* Ag3 K3 Sb2 in R3̄m, no. 166: DFT (r2SCAN) formation enthalpy -0.4 eV/atom
* Co1 Ge1 Ti1 in P31m, no. 157, Mg_Co defect, 1 in 9: DFT (r2SCAN) (remark: doubtful: the cells may be in different spin or electronic states, so their differences needn't come from the stated change) density of electronic states g(E) within roughly 0.4 eV on either side of the Fermi level 0.498 states/eV per atom, spin polarisation in the vicinity of the Fermi level 16.59 %, total magnetization of the cell 5.061 Bohr magnetons, largest atomic spin magnetic moment 1.209 Bohr magnetons
* Au1 Si1 Y1, thin (001)-oriented layer, about 12 Å thick (on the ordered crystal's own axes): DFT-PBEsol unit-cell parameter a 4.225 Å, length of lattice vector b 7.036 Å, average nearest-neighbor distance 2.688 Å, vertical distance between the top and bottom atoms 10.45 Å
* Mo1 Pt1 Rh1 in I4mm, no. 107: r2SCAN+SOC density of electronic states g(E) within roughly 0.2 eV on either side of the Fermi level 0.768 states/eV per atom, mean Fermi velocity ⟨vF⟩ 4.924 10⁵ m/s
* ordered Ga₀.₅Al₀.₅Cl₂ in P2₁/c, no. 14, (001) slab, 14.1 Å film: DFT (LDA) (remark: doubtful: it includes the strain energy of another functional's geometry) E_surf 0.1 J/m2
* Ir1 Ti1 V2 in P4₂/mmc, no. 131, neutral v_Ti defect, 32-atom cell: hybrid DFT (HSE06) density of electronic states g(E) within roughly 0.4 eV on either side of the Fermi level 0.565 states/eV per atom
* Cl1 H1 O1 Rb2 in P2₁/m, no. 11, (010) slab, 4.4 Å film: hybrid DFT (HSE06) separation of the film's two opposite outermost atomic planes 3.563 Å, shortest interatomic distance d_min 0.960 Å
* MgYSc in P4/nmm, (100) surface, 6.7 Å film: SevenNet-l3i5 (machine-learned potential) E_surf 0.7 J/m2